Calculated properties

1. Al₃PtCa₃Ge₂ (P-62m): PBEsol with spin–orbit coupling phonon-limited resistivity at 300 K 31.0 μΩ cm